* zinc-blende AsGa in F-43m, silicon at the arsenic position complexed with a vacant gallium site (Si_As–Va_Ga), charge -1, spin 1/2, about Cs symmetry, nucleus: As with 4 Ga at 2.45 to 2.47 Å, 4.0 Å from the atom with the most spin: DD-PBE0 on HSE06 geometries (remark: this charge is never the stable one; the isotropic part lacks core polarization) isotropic part of the ⁷⁵As hyperfine interaction 32.5 MHz, axial hyperfine interaction parameter b for ⁷⁵As (where A∥ = a + 2b) 15.0 MHz